DFT results

Within hybrid DFT (HSE06), interstitial O near the interface of HfO2/SiO2 on Si(001) (0.9 Å into the amorphous HfO2 from interface 2, the first interface of SiO2 with HfO2, bonded to 1 Hf + 1 O + 1 Si at charge 0, bonded to 1 Hf + 2 Si at charge -2) (remark: one site in one model; shallow levels aren't counted; includes a wider rearrangement of the stack; the defect moves or rebonds away from this site; its depth differs with its charge) is found to have a charge state stable for all Fermi levels in the Si band gap of -2 e.

Within HISS, interstitial O near the interface of SiO2 on Si(001) (2.8 Å into the Si from interface 1, bonded to 2 Si at charge 0) (remark: one site in one model; shallow levels aren't counted) is found to have a charge state stable for all Fermi levels in the Si band gap of 0.00 e.